Computed values

YCo4Si (P-6m2, No. 187) by r²SCAN+SOC → yttrium orbital moment m_orb for S ∥ c -0.021 Bohr magnetons, μ_orb of Y (spins ∥ a) -0.017 Bohr magnetons
Rb2CoPdO4 (Amm2) by r²SCAN+SOC → cobalt orbital moment m_orb for S ∥ c 0.077 Bohr magnetons, orbital magnetic moment of cobalt with spins along the b axis 0.024 Bohr magnetons
TiFeNiIr (Pmmm) by r²SCAN+SOC → μ_orb of Ti (spins ∥ a) -0.013 Bohr magnetons, μ_orb of Ni (spins ∥ a) 0.004 Bohr magnetons, μ_orb of Ir (spins ∥ a) 0.043 Bohr magnetons, orbital magnetic moment of titanium with spins along the b axis -0.010 Bohr magnetons
VRhPtZn (P4mm, No. 99) by r²SCAN+SOC → μ_orb of V (spins ∥ a) 0.018 Bohr magnetons
CoPt4Cu2 (Cmmm, No. 65) by r²SCAN+SOC → orbital magnetic moment of cobalt with spins along the b axis 0.060 Bohr magnetons
TiFeSn (Pnma, No. 62) by r²SCAN+SOC → μ_orb of Ti (spins ∥ a) -0.017 Bohr magnetons, μ_orb of Fe (spins ∥ a) 0.059 Bohr magnetons, orbital magnetic moment of iron with spins along the b axis 0.056 Bohr magnetons
Mn2Rh4GaGe (R-3m, No. 166) by r²SCAN+SOC → manganese orbital moment m_orb for S ∥ c 0.021 Bohr magnetons, μ_orb of Mn (spins ∥ a) 0.021 Bohr magnetons
Sc2CrZnC (P4/mmm, No. 123) by r²SCAN+SOC → chromium orbital moment m_orb for S ∥ c -0.009 Bohr magnetons, μ_orb of Cr (spins ∥ a) -0.017 Bohr magnetons
NaCrHfS4 (P2/m, No. 10) by r²SCAN+SOC → orbital moment per Cr atom for M ∥ [1 0 −0.84] -0.015 Bohr magnetons, orbital magnetic moment of chromium with spins along the b axis -0.015 Bohr magnetons
MnAsS (Pmn21, No. 31) by r²SCAN+SOC → manganese orbital moment m_orb for S ∥ c 0.012 Bohr magnetons, arsenic orbital moment m_orb for S ∥ c 0.005 Bohr magnetons, orbital magnetic moment of manganese with spins along the b axis 0.013 Bohr magnetons, orbital magnetic moment of arsenic with spins along the b axis 0.009 Bohr magnetons
HfVSe4 (C2/m, No. 12) by r²SCAN+SOC → orbital moment per Hf atom for M ∥ [1 0 −0.79] -0.006 Bohr magnetons, orbital moment per V atom for M ∥ [1 0 −0.79] -0.028 Bohr magnetons
Mn3Pd3Pt2 (Cmmm, No. 65) by r²SCAN+SOC → platinum orbital moment m_orb for S ∥ c -0.004 Bohr magnetons
MgNiRh4In2 (P4/mmm) by r²SCAN+SOC → rhodium orbital moment m_orb for S ∥ c 0.020 Bohr magnetons, μ_orb of Ni (spins ∥ [110]) 0.100 Bohr magnetons, μ_orb of Rh (spins ∥ [110]) 0.018 Bohr magnetons
LaVGe (P4/nmm) by r²SCAN+SOC → μ_orb of La (spins ∥ a) -0.014 Bohr magnetons, lanthanum orbital moment m_orb for S ∥ c -0.014 Bohr magnetons
CaFeRuB2 (I-4m2, No. 119) by r²SCAN+SOC → μ_orb of Fe (spins ∥ a) 0.049 Bohr magnetons
NiPt5 (P4/mmm) by r²SCAN+SOC → nickel orbital moment m_orb for S ∥ c 0.027 Bohr magnetons, μ_orb of Ni (spins ∥ a) 0.005 Bohr magnetons
Ba2PbIrO6 (C2/m, No. 12) by r²SCAN+SOC → orbital moment per Ir atom for M ∥ [0.63 0 1] 0.003 Bohr magnetons, orbital magnetic moment of iridium with spins along the b axis -0.003 Bohr magnetons
FeNi2RhN (P4/mmm) by r²SCAN+SOC → iron orbital moment m_orb for S ∥ c 0.069 Bohr magnetons, rhodium orbital moment m_orb for S ∥ c 0.084 Bohr magnetons, μ_orb of Fe (spins ∥ a) 0.029 Bohr magnetons
Sc2CrHfS6 (R3) by r²SCAN+SOC → orbital moment per Cr atom for M ∥ [0.79 1 −0.03] -0.012 Bohr magnetons
NiPt2Cu (I4/mmm, No. 139) by r²SCAN+SOC → platinum orbital moment m_orb for S ∥ c 0.058 Bohr magnetons, copper orbital moment m_orb for S ∥ c -0.004 Bohr magnetons, μ_orb of Ni (spins ∥ [110]) 0.021 Bohr magnetons, μ_orb of Pt (spins ∥ [110]) 0.088 Bohr magnetons, μ_orb of Cu (spins ∥ [110]) -0.006 Bohr magnetons
FeCo3 (P4/nmm, No. 129) by r²SCAN+SOC → iron orbital moment m_orb for S ∥ c 0.051 Bohr magnetons, μ_orb of Fe (spins ∥ a) 0.051 Bohr magnetons
CsRu(PO4)2 (P-3, No. 147) by r²SCAN+SOC → orbital moment per Ru atom for M ∥ [0.06 −0.23 1] -0.014 Bohr magnetons, orbital moment per Ru atom for M ∥ [1 0.01 −0.05] -0.016 Bohr magnetons
Ti2CrAu (P4/mmm, No. 123) by r²SCAN+SOC → titanium orbital moment m_orb for S ∥ c 0.007 Bohr magnetons, μ_orb of Ti (spins ∥ [110]) 0.000 Bohr magnetons, μ_orb of Cr (spins ∥ [110]) -0.003 Bohr magnetons, μ_orb of Au (spins ∥ [110]) -0.002 Bohr magnetons
Bi2MnF12 (P1, No. 1) by r²SCAN+SOC → orbital moment per Mn atom for M ∥ [−1 1 −0.01] -0.020 Bohr magnetons, orbital moment per Mn atom for M ∥ [0.96 1 0.43] -0.017 Bohr magnetons